According to rVV10, ZrHfSe₂Te₂ [#12] has a bulk modulus of 30 GPa.
At the GGA-PBEsol level, ZnAg3Zr4Bi4 [I4mm] shows a bulk modulus of 74 GPa.